Calculated properties

HSE06 hybrid DFT predicts that Bi_S (next to 4 Ag and 2 Y) in monoclinic AgCaS3Y in No. 12 (1 out of 18) has a theoretical widest gap near the Fermi level of 0.655 eV and a theoretical gap between filled and empty levels of 0.000 eV. SevenNet-l3i5 (machine-learned potential) gives neutral V_Co (site 1 of 3) in tetragonal Co3La2NiSi4 in No. 115 (supercell size: 30 atoms, reference: pure elements) a defect formation energy of 1.41 eV. HSE06 hybrid DFT predicts that the (10-10) surface of hexagonal Ga3RuSr2 in No. 194 (thickness t = 14.9 Å) has a theoretical band gap of 0.00 eV. DFT (PBEsol) gives Ga substituting for Ge in BaNi3Ge2 in P63/mmc (1 in 12) a density of states within about 0.4 eV of the Fermi level of 0.651 states/eV per atom. DFT (PBEsol) predicts that a (11-20)-oriented film of KPZn (thickness of about 8 Å, with substitution of the outermost K by Rb) has an ionization energy of 3.45 eV. HSE06 hybrid DFT predicts that Ga_In (site 1 of 6) in monoclinic In3P2Sb in No. 8 (1 out of 18) (remark: doubtful: it includes the strain energy of another functional's geometry) has a substitution energy of 0.09 eV. HSE06 hybrid DFT gives the (10-10) surface of AuSn2Sb in R-3m (3.6 Å film) a density of states within about 0.2 eV of the Fermi level of 0.292 states/eV per atom. r2SCAN meta-GGA gives the (11-20) surface of rhombohedral CoLa2NiO6 in No. 148 (thickness t = 8.1 Å) a net moment of 0.41 μB/atom. optB88-vdW+U predicts that tetragonal Ba2MnOS5U in No. 107 (remark: doubtful: it includes the strain energy of another functional's geometry) has an energy of mixing from Ba2UMnO6 and Ba2UMnS6 in the Fm-3m structure of -17.31 meV/atom. TM gives tetragonal Mn2NbV in No. 123 a density of states within about 0.4 eV of the Fermi level of 0.462 states/eV per atom. HSE06 hybrid DFT gives P_S (5-fold site) in monoclinic Ge3S2SnTe2 in No. 6 (1 out of 8) a theoretical widest gap near the Fermi level of 0.374 eV and a theoretical gap between filled and empty levels of 0.000 eV. DFT (PBEsol) gives trigonal Ba5Nb3O15Ta in No. 156 an energy of formation of -3.10 eV/atom. HSEsol gives La6CuSe5 in C2/m a density of states within about 0.4 eV of the Fermi level of 0.474 states/eV per atom. DFT (PBEsol) predicts that neutral Ga_Zr in trigonal Ga5RhZr3 in No. 157 (supercell size: 27 atoms, reference: pure elements) has a defect formation energy of 1.99 eV. HSE06 hybrid DFT gives neutral Al_i in orthorhombic Al2As3In2P in No. 38 (periodic cell with 32 atoms) (remark: doubtful) a theoretical widest gap near the Fermi level of 0.595 eV. v2-sregTM predicts that LiNbO3-type O3SnZn has a hole mass (harmonic mean over directions) of 2.244 m_e. PET-OMAD-S (machine-learned potential) predicts that tetragonal Cu2Pt3W in No. 123 has a bulk modulus of 221 GPa. HSEsol predicts that the (110) surface of orthorhombic Ge2YZn2 in No. 63 (thickness t = 7.8 Å) has a density of states within about 0.2 eV of the Fermi level of 0.321 states/eV per atom. r2SCAN meta-GGA predicts that the (11-20) surface of rhombohedral CGaTi2 in No. 166 (thickness t = 4.6 Å) has a density of states within about 0.2 eV of the Fermi level of 0.703 states/eV per atom. MACE-MPA-0 (machine-learned potential) predicts that monoclinic Co2Fe5Ni5 in No. 12 has a shear modulus (Hill average) of 77.59 GPa, a Young's modulus (Hill average) of 202.7 GPa, a highest zone-centre vibration of the computed cell of 247.9 cm⁻¹, a Poisson's ratio (Hill average) of 0.306, a longitudinal speed of sound in a polycrystal of 5.760 km/s and a transverse speed of sound in a polycrystal of 3.046 km/s. PET-MAD-S 1.6 (machine-learned potential) predicts that rhombohedral C4V3Zr in No. 166 has a shear modulus (Hill average) of 169.2 GPa, a Young's modulus (Hill average) of 410.4 GPa, an elastic constant C11 of 447.7 GPa, an elastic constant C12 of 120.4 GPa, an elastic constant C13 of 143.8 GPa and an elastic constant C33 of 429.2 GPa. HSE06 hybrid DFT predicts that Fe_Si in rhombohedral In2O6SiZn in No. 148 (1 out of 4) has a theoretical gap between filled and empty levels of 3.214 eV, a net spin moment of the cell of 2 μB and a largest spin moment on one atom of 2.022 μB. HSEsol gives a (100) film of CoCu2Al4 (about 12 Å thick (on the ordered crystal's own axes)) a theoretical band gap of 0.00 eV. r2SCAN meta-GGA predicts that the (100) surface of ZrPd2Au in I4/mmm (8.1 Å film) has a density of states within about 0.2 eV of the Fermi level of 0.807 states/eV per atom.